{"formula": "V2WIr5", "sg": "Pbam", "xc": "DFT (r2SCAN)", "ΔHf [eV/atom]": -0.44}